Computed values

Task: estimate the vdW-DF-cx result for V(Cu)⁰ (site 4 of 4) in orthorhombic Pt2NiCu5 (Pmmm) (32-atom cell, from the pure elements) (remark: doubtful: it includes the strain energy of another functional's geometry).
Answer: formation energy E_f 1.8 eV

Q: What does SevenNet-l3i5 (machine-learned potential) give for V(Na)⁰ in trigonal NaLiNb2Se4 (P-3m1) (32-atom cell, from the pure elements)?
A: The formation energy E_f is 1.0 eV.

Task: estimate the DFT-HSE06 result for Zn(i)⁰ in monoclinic ZnIn5Te8 (C2) (28-atom cell, from the pure elements) (remark: doubtful: it includes the strain energy of another functional's geometry).
Answer: formation energy E_f 0.2 eV

Task: estimate the r2SCAN+SOC result for a neutral Ir interstitial in Sr2IrPt3Al4 (P-4m2) (30-atom cell, from the pure elements) (remark: doubtful: it includes the strain energy of another functional's geometry).
Answer: formation energy E_f 2.0 eV